r2SCAN-L gives the point defect Ru_Mo in GaMo2C MAX phase (1 in 16) a density of states N(E) averaged over approximately EF ± 0.4 eV of 0.608 states/eV per atom.
r2SCAN+rVV10 gives Cu2NiMg4 (#166) a density of states N(E) averaged over approximately EF ± 0.4 eV of 0.367 states/eV per atom.
AM05 predicts that the point defect Zr_Ta in Mo2W4VTa (#115) (1 in 4) has a density of states N(E) averaged over approximately EF ± 0.4 eV of 0.489 states/eV per atom.
HSE06 gives a neutral Y vacancy in BaYCuNiO5 (P4mm) (36-atom cell) a density of states N(E) averaged over approximately EF ± 0.4 eV of 0.250 states/eV per atom.